| Formula | System | Theory | Remark | Result |
|---|---|---|---|---|
| gas-phase addition MoO2(acac)2 + HCHO → Mo(HCOO)(acac)2(OH) | acac: acetylacetonate | transition-state theory with Eckart tunneling on ωB97M-V//ωB97X-D3(BJ) | not checked against measurements; needs a change of spin, so may be far slower; may be far slower at low pressure; a path in another spin may be far faster | common logarithm of the limiting high-pressure second-order rate constant in cm³/(molecule·s) at 100 °C via the triplet pathway -45.5; common logarithm of the limiting high-pressure second-order rate constant in cm³/(molecule·s) at 200 °C via the triplet pathway -38.8; common logarithm of the limiting high-pressure second-order rate constant in cm³/(molecule·s) at 300 °C via the triplet pathway -34.4; common logarithm of the limiting high-pressure second-order rate constant in cm³/(molecule·s) at 400 °C via the triplet pathway -31.3 |
| the gas-phase protolysis WCl5 + PH3 → W(PH2)Cl4 + HCl | - | transition-state theory with Eckart tunneling on r2SCAN-D4//ωB97X-D3(BJ) | the same calculation in ωB97M-V missed its lab check on rates; strong spin-orbit coupling is left out | log10 of the high-pressure-limit rate constant (cm³ molecule⁻¹ s⁻¹) at 100 °C -22.4; log10 of the high-pressure-limit rate constant (cm³ molecule⁻¹ s⁻¹) at 200 °C -20.5; log10 of the high-pressure-limit rate constant (cm³ molecule⁻¹ s⁻¹) at 300 °C -19.2; log10 of the high-pressure-limit rate constant (cm³ molecule⁻¹ s⁻¹) at 400 °C -18.2 |
| homogeneous gas reaction in which GaF3 and SiH2I2 swap ligands to yield GaF2I and SiH2FI | - | transition-state theory with Eckart tunneling on ωB97M-V//ωB97X-D3(BJ) | not checked against measurements; overstated, as the saddle lies below the reactants | log10 of the high-pressure-limit rate constant (cm³ molecule⁻¹ s⁻¹) at 100 °C -9.7; log10 of the high-pressure-limit rate constant (cm³ molecule⁻¹ s⁻¹) at 200 °C -10.3; log10 of the high-pressure-limit rate constant (cm³ molecule⁻¹ s⁻¹) at 300 °C -10.9; log10 of the high-pressure-limit rate constant (cm³ molecule⁻¹ s⁻¹) at 400 °C -11.4 |
| homogeneous gas reaction in which HfH2(CH3O)2 and AlH3 swap ligands to yield HfH3(CH3O) and AlH2(CH3O) | - | transition-state theory with Eckart tunneling on ωB97M-V//ωB97X-D3(BJ) | not checked against measurements; in ωB97M-V at 300 °C it's limited by the products' separation, so only an upper bound; overstated, as the saddle lies below the reactants; the pair may be trapped as a complex | log10 of the high-pressure-limit rate constant (cm³ molecule⁻¹ s⁻¹) at 100 °C -18.6; log10 of the high-pressure-limit rate constant (cm³ molecule⁻¹ s⁻¹) at 200 °C -16.5; log10 of the high-pressure-limit rate constant (cm³ molecule⁻¹ s⁻¹) at 300 °C -15.1; log10 of the high-pressure-limit rate constant (cm³ molecule⁻¹ s⁻¹) at 400 °C -14.1 |
| SiH(CH3)3 + SiHCl → CH3SiH(CH3)SiHClCH3 (insertion, gas phase) | - | transition-state theory with Eckart tunneling on PBE0-D3(BJ)//ωB97X-D3(BJ) | the same calculation in ωB97M-V missed its lab check on rates; may be far slower at low pressure | log10 of the high-pressure-limit rate constant (cm³ molecule⁻¹ s⁻¹) at 100 °C -21.8; log10 of the high-pressure-limit rate constant (cm³ molecule⁻¹ s⁻¹) at 200 °C -20.3; log10 of the high-pressure-limit rate constant (cm³ molecule⁻¹ s⁻¹) at 300 °C -19.3; log10 of the high-pressure-limit rate constant (cm³ molecule⁻¹ s⁻¹) at 400 °C -18.6 |
| MoI4 + HN(CH3)2 → Mo(N(CH3)2)I3 + HI (protonolysis, gas phase) | - | transition-state theory with Eckart tunneling on ωB97M-V//ωB97X-D3(BJ) | this method missed its lab check on rates | log10 of the high-pressure-limit rate constant (cm³ molecule⁻¹ s⁻¹) at 100 °C -18.2; log10 of the high-pressure-limit rate constant (cm³ molecule⁻¹ s⁻¹) at 200 °C -17.3; log10 of the high-pressure-limit rate constant (cm³ molecule⁻¹ s⁻¹) at 300 °C -16.6; log10 of the high-pressure-limit rate constant (cm³ molecule⁻¹ s⁻¹) at 400 °C -16.1 |
| homogeneous gas reaction in which BHCl2 and SiH4 swap ligands to yield BH2Cl and SiH3Cl | - | transition-state theory with Eckart tunneling on PW6B95-D3(BJ)//ωB97X-D3(BJ) | not checked against measurements | log10 of the high-pressure-limit rate constant (cm³ molecule⁻¹ s⁻¹) at 100 °C -24.2; log10 of the high-pressure-limit rate constant (cm³ molecule⁻¹ s⁻¹) at 200 °C -21.9; log10 of the high-pressure-limit rate constant (cm³ molecule⁻¹ s⁻¹) at 300 °C -20.3; log10 of the high-pressure-limit rate constant (cm³ molecule⁻¹ s⁻¹) at 400 °C -19.2 |
| gas-phase silyl group transfer between SiF4 and Si2Cl6 producing SiCl3SiF3 and SiCl3F | - | transition-state theory with Eckart tunneling on PW6B95-D3(BJ)//ωB97X-D3(BJ) | not checked against measurements | log10 of the high-pressure-limit rate constant (cm³ molecule⁻¹ s⁻¹) at 100 °C -54.9; log10 of the high-pressure-limit rate constant (cm³ molecule⁻¹ s⁻¹) at 200 °C -46.3; log10 of the high-pressure-limit rate constant (cm³ molecule⁻¹ s⁻¹) at 300 °C -40.7; log10 of the high-pressure-limit rate constant (cm³ molecule⁻¹ s⁻¹) at 400 °C -36.7 |
| protolytic elimination of HF from AlCl2F + HCl to form AlCl3 in the gas phase | - | transition-state theory with Eckart tunneling on CCSD(T)//ωB97X-D3(BJ) | the same calculation in ωB97M-V missed its lab check on rates; overstated, as the saddle lies below the reactants | log10 of the high-pressure-limit rate constant (cm³ molecule⁻¹ s⁻¹) at 100 °C -13.6; log10 of the high-pressure-limit rate constant (cm³ molecule⁻¹ s⁻¹) at 200 °C -13.1; log10 of the high-pressure-limit rate constant (cm³ molecule⁻¹ s⁻¹) at 300 °C -12.9; log10 of the high-pressure-limit rate constant (cm³ molecule⁻¹ s⁻¹) at 400 °C -12.9 |
| homogeneous gas-phase ligand metathesis MoF5 + SiH3N(CH3)2 → Mo(N(CH3)2)F4 + SiH3F | - | transition-state theory with Eckart tunneling on r2SCAN-D4//ωB97X-D3(BJ) (ωB97X-V for some structures) | not checked against measurements; overstated, as the saddle lies below the reactants | log10 of the high-pressure-limit rate constant (cm³ molecule⁻¹ s⁻¹) at 100 °C -9.5; log10 of the high-pressure-limit rate constant (cm³ molecule⁻¹ s⁻¹) at 200 °C -10.0; log10 of the high-pressure-limit rate constant (cm³ molecule⁻¹ s⁻¹) at 300 °C -11.0; log10 of the high-pressure-limit rate constant (cm³ molecule⁻¹ s⁻¹) at 400 °C -11.7 |
| gas-phase protolysis NbH3Cp2 + HCl → NbH2Cp2Cl + H2 | - | transition-state theory with Eckart tunneling on r2SCAN-D4//ωB97X-D3(BJ) | the same calculation in ωB97M-V missed its lab check on rates | log10 of the high-pressure-limit rate constant (cm³ molecule⁻¹ s⁻¹) at 100 °C -21.4; log10 of the high-pressure-limit rate constant (cm³ molecule⁻¹ s⁻¹) at 200 °C -19.5; log10 of the high-pressure-limit rate constant (cm³ molecule⁻¹ s⁻¹) at 300 °C -18.2; log10 of the high-pressure-limit rate constant (cm³ molecule⁻¹ s⁻¹) at 400 °C -17.2 |
| SiBr4 + CH3 → SiBr3 + CH3Br (abstraction, gas phase) | - | transition-state theory with Eckart tunneling on ωB97M-V//ωB97X-D3(BJ) | - | log10 of the high-pressure-limit rate constant (cm³ molecule⁻¹ s⁻¹) at 200 °C -22.2 |